Simulation summary

- zuktamrurite (FeP<sub>2</sub>), temperature: 300: Boltzmann equation in r2SCAN average κ<sub>L</sub> (r2SCAN, 300 K) 79.33 W/(m·K), r2SCAN BTE phonon thermal conductivity κ<sub>ph</sub> in the direction of poorest heat conduction at 300 K 73.68 W/(m·K), anisotropy factor κ<sub>lat</sub>(max)/κ<sub>lat</sub>(min) at T = 300 K from the BTE with the r2SCAN meta-GGA 1.21, average phonon linewidth-to-frequency ratio at 300 K from the Boltzmann transport equation with r2SCAN 0.20 %, off-diagonal fraction κ<sub>OD</sub>/κ<sub>L</sub> at 300 K (BTE, r2SCAN) 0.00 %
- diamond cubic Si, temperature: 300: Boltzmann equation in r2SCAN average κ<sub>L</sub> (r2SCAN, 300 K) 163.1 W/(m·K), r2SCAN BTE phonon thermal conductivity κ<sub>ph</sub> in the direction of poorest heat conduction at 300 K 163.08 W/(m·K), anisotropy factor κ<sub>lat</sub>(max)/κ<sub>lat</sub>(min) at T = 300 K from the BTE with the r2SCAN meta-GGA 1.00, average phonon linewidth-to-frequency ratio at 300 K from the Boltzmann transport equation with r2SCAN 0.30 %, off-diagonal fraction κ<sub>OD</sub>/κ<sub>L</sub> at 300 K (BTE, r2SCAN) 1.00 % [experimental value: thermal conductivity 157 W/(m K) (intrinsic, pure)]
- Y<sub>2</sub>SiTe (I4<sub>1</sub>/amd), temperature: 300: Boltzmann equation in r2SCAN (remark: without scattering by electrons; metallic, and in good metals electrons carry most of the heat; the lattice part leaves out scattering by electrons, so may be too high) average κ<sub>L</sub> (r2SCAN, 300 K) 11.5 W/(m·K), r2SCAN BTE phonon thermal conductivity κ<sub>ph</sub> in the direction of poorest heat conduction at 300 K 8.80 W/(m·K), anisotropy factor κ<sub>lat</sub>(max)/κ<sub>lat</sub>(min) at T = 300 K from the BTE with the r2SCAN meta-GGA 1.46
- MnVO<sub>4</sub> (Cmcm), temperature: 300: Boltzmann equation in r2SCAN (remark: without scattering by spins) average κ<sub>L</sub> (r2SCAN, 300 K) 6.68 W/(m·K), r2SCAN BTE phonon thermal conductivity κ<sub>ph</sub> in the direction of poorest heat conduction at 300 K 5.52 W/(m·K), anisotropy factor κ<sub>lat</sub>(max)/κ<sub>lat</sub>(min) at T = 300 K from the BTE with the r2SCAN meta-GGA 1.32
- Mg4TeSe3 (P-43m), temperature: 300: Boltzmann equation in r2SCAN average κ<sub>L</sub> (r2SCAN, 300 K) 14.84 W/(m·K), r2SCAN BTE phonon thermal conductivity κ<sub>ph</sub> in the direction of poorest heat conduction at 300 K 14.84 W/(m·K), anisotropy factor κ<sub>lat</sub>(max)/κ<sub>lat</sub>(min) at T = 300 K from the BTE with the r2SCAN meta-GGA 1.00, average phonon linewidth-to-frequency ratio at 300 K from the Boltzmann transport equation with r2SCAN 0.70 %, off-diagonal fraction κ<sub>OD</sub>/κ<sub>L</sub> at 300 K (BTE, r2SCAN) 1.00 %
- CuGeAsS (Pca2<sub>1</sub>), temperature: 300: Boltzmann equation in r2SCAN average κ<sub>L</sub> (r2SCAN, 300 K) 9.15 W/(m·K), r2SCAN BTE phonon thermal conductivity κ<sub>ph</sub> in the direction of poorest heat conduction at 300 K 9.01 W/(m·K), anisotropy factor κ<sub>lat</sub>(max)/κ<sub>lat</sub>(min) at T = 300 K from the BTE with the r2SCAN meta-GGA 1.03, average phonon linewidth-to-frequency ratio at 300 K from the Boltzmann transport equation with r2SCAN 1.64 %, off-diagonal fraction κ<sub>OD</sub>/κ<sub>L</sub> at 300 K (BTE, r2SCAN) 1.74 %
- Mg<sub>4</sub>GeN<sub>4</sub> (P-1), temperature: 300: Boltzmann equation in r2SCAN average κ<sub>L</sub> (r2SCAN, 300 K) 13.77 W/(m·K), r2SCAN BTE phonon thermal conductivity κ<sub>ph</sub> in the direction of poorest heat conduction at 300 K 12.39 W/(m·K), anisotropy factor κ<sub>lat</sub>(max)/κ<sub>lat</sub>(min) at T = 300 K from the BTE with the r2SCAN meta-GGA 1.22, average phonon linewidth-to-frequency ratio at 300 K from the Boltzmann transport equation with r2SCAN 1.10 %, off-diagonal fraction κ<sub>OD</sub>/κ<sub>L</sub> at 300 K (BTE, r2SCAN) 3.85 %
- GaAl<sub>4</sub>Sb<sub>5</sub> (I-4), temperature: 300: Boltzmann equation in r2SCAN average κ<sub>L</sub> (r2SCAN, 300 K) 40.0 W/(m·K), r2SCAN BTE phonon thermal conductivity κ<sub>ph</sub> in the direction of poorest heat conduction at 300 K 39.23 W/(m·K), anisotropy factor κ<sub>lat</sub>(max)/κ<sub>lat</sub>(min) at T = 300 K from the BTE with the r2SCAN meta-GGA 1.03, average phonon linewidth-to-frequency ratio at 300 K from the Boltzmann transport equation with r2SCAN 0.34 %, off-diagonal fraction κ<sub>OD</sub>/κ<sub>L</sub> at 300 K (BTE, r2SCAN) 0.21 %
- Na<sub>2</sub>Sr<sub>2</sub>Si<sub>5</sub>O<sub>13</sub> (P-1), temperature: 300: Boltzmann equation in r2SCAN average κ<sub>L</sub> (r2SCAN, 300 K) 1.59 W/(m·K), r2SCAN BTE phonon thermal conductivity κ<sub>ph</sub> in the direction of poorest heat conduction at 300 K 1.12 W/(m·K), anisotropy factor κ<sub>lat</sub>(max)/κ<sub>lat</sub>(min) at T = 300 K from the BTE with the r2SCAN meta-GGA 1.80, average phonon linewidth-to-frequency ratio at 300 K from the Boltzmann transport equation with r2SCAN 4.00 %, off-diagonal fraction κ<sub>OD</sub>/κ<sub>L</sub> at 300 K (BTE, r2SCAN) 41.00 %
- Zn2SnSiN4 (Pc), temperature: 300: Boltzmann equation in r2SCAN average κ<sub>L</sub> (r2SCAN, 300 K) 36.03 W/(m·K), r2SCAN BTE phonon thermal conductivity κ<sub>ph</sub> in the direction of poorest heat conduction at 300 K 33.50 W/(m·K), anisotropy factor κ<sub>lat</sub>(max)/κ<sub>lat</sub>(min) at T = 300 K from the BTE with the r2SCAN meta-GGA 1.16, average phonon linewidth-to-frequency ratio at 300 K from the Boltzmann transport equation with r2SCAN 0.79 %, off-diagonal fraction κ<sub>OD</sub>/κ<sub>L</sub> at 300 K (BTE, r2SCAN) 0.38 %
- CuHgInTe<sub>3</sub> (C222<sub>1</sub>), temperature: 300: Boltzmann equation in r2SCAN (remark: without scattering by electrons) average κ<sub>L</sub> (r2SCAN, 300 K) 1.53 W/(m·K), r2SCAN BTE phonon thermal conductivity κ<sub>ph</sub> in the direction of poorest heat conduction at 300 K 1.03 W/(m·K), anisotropy factor κ<sub>lat</sub>(max)/κ<sub>lat</sub>(min) at T = 300 K from the BTE with the r2SCAN meta-GGA 1.78
- ZnSnN<sub>2</sub> (P3m1), temperature: 300: Boltzmann equation in r2SCAN average κ<sub>L</sub> (r2SCAN, 300 K) 7.6 W/(m·K), r2SCAN BTE phonon thermal conductivity κ<sub>ph</sub> in the direction of poorest heat conduction at 300 K 7.37 W/(m·K), anisotropy factor κ<sub>lat</sub>(max)/κ<sub>lat</sub>(min) at T = 300 K from the BTE with the r2SCAN meta-GGA 1.11, average phonon linewidth-to-frequency ratio at 300 K from the Boltzmann transport equation with r2SCAN 4.99 %, off-diagonal fraction κ<sub>OD</sub>/κ<sub>L</sub> at 300 K (BTE, r2SCAN) 3.79 %
- Ga2GeO5 (P-1), temperature: 300: Boltzmann equation in r2SCAN average κ<sub>L</sub> (r2SCAN, 300 K) 9.69 W/(m·K), r2SCAN BTE phonon thermal conductivity κ<sub>ph</sub> in the direction of poorest heat conduction at 300 K 8.13 W/(m·K), anisotropy factor κ<sub>lat</sub>(max)/κ<sub>lat</sub>(min) at T = 300 K from the BTE with the r2SCAN meta-GGA 1.41, average phonon linewidth-to-frequency ratio at 300 K from the Boltzmann transport equation with r2SCAN 1.70 %, off-diagonal fraction κ<sub>OD</sub>/κ<sub>L</sub> at 300 K (BTE, r2SCAN) 6.00 %
- HfSnO<sub>4</sub> (P2/c), temperature: 300: Boltzmann equation in r2SCAN average κ<sub>L</sub> (r2SCAN, 300 K) 15.83 W/(m·K), r2SCAN BTE phonon thermal conductivity κ<sub>ph</sub> in the direction of poorest heat conduction at 300 K 12.79 W/(m·K), anisotropy factor κ<sub>lat</sub>(max)/κ<sub>lat</sub>(min) at T = 300 K from the BTE with the r2SCAN meta-GGA 1.42, average phonon linewidth-to-frequency ratio at 300 K from the Boltzmann transport equation with r2SCAN 1.08 %, off-diagonal fraction κ<sub>OD</sub>/κ<sub>L</sub> at 300 K (BTE, r2SCAN) 1.94 %
- GeSi<sub>2</sub>O<sub>6</sub> (C2), temperature: 300: Boltzmann equation in r2SCAN average κ<sub>L</sub> (r2SCAN, 300 K) 6.64 W/(m·K), r2SCAN BTE phonon thermal conductivity κ<sub>ph</sub> in the direction of poorest heat conduction at 300 K 4.77 W/(m·K), anisotropy factor κ<sub>lat</sub>(max)/κ<sub>lat</sub>(min) at T = 300 K from the BTE with the r2SCAN meta-GGA 2.04, average phonon linewidth-to-frequency ratio at 300 K from the Boltzmann transport equation with r2SCAN 1.70 %, off-diagonal fraction κ<sub>OD</sub>/κ<sub>L</sub> at 300 K (BTE, r2SCAN) 3.71 %
- Ti(CO<sub>3</sub>)<sub>2</sub> (Pa-3), temperature: 300: Boltzmann equation in r2SCAN average κ<sub>L</sub> (r2SCAN, 300 K) 1.4 W/(m·K), r2SCAN BTE phonon thermal conductivity κ<sub>ph</sub> in the direction of poorest heat conduction at 300 K 1.40 W/(m·K), anisotropy factor κ<sub>lat</sub>(max)/κ<sub>lat</sub>(min) at T = 300 K from the BTE with the r2SCAN meta-GGA 1.00, average phonon linewidth-to-frequency ratio at 300 K from the Boltzmann transport equation with r2SCAN 6.20 %, off-diagonal fraction κ<sub>OD</sub>/κ<sub>L</sub> at 300 K (BTE, r2SCAN) 44.00 %